Calculated properties

H/Si(100)-(2×1) (1 H per dimer atom) vs a-SiO2 (OH density 4.1 nm⁻²), initial uptake of tricarbonyl(trimethylenemethane)ruthenium after the inhibitor (dimethylamino)trimethylsilane (100 Pa; a full layer wherever it stays), under 10 Pa of precursor by transition-state theory on optB88-vdW//r2SCAN+rVV10 (no better than guessing on published processes) (remark: r2SCAN+rVV10 missed its lab check on sticking probabilities; first steps on ideal surfaces, not a film's selectivity; one patch of a glass that a learned potential made; the limits are for a further step that takes 1 s or no time; the reference surface relaxed to a lower form; the slab has a lower form; this approach missed its lab check on selectivity; uptake on H-terminated Si is rough; uptake on SiO2 is rough) -> lower limit of log10 of the uptake rate on H-terminated Si over that on SiO2 (150 °C) 15.5, lower limit of log10 of the uptake rate on H-terminated Si over that on SiO2 (250 °C) 13.0, upper limit of log10 of the uptake rate on H-terminated Si over that on SiO2 (150 °C) 20.0, upper limit of log10 of the uptake rate on H-terminated Si over that on SiO2 (250 °C) 17.7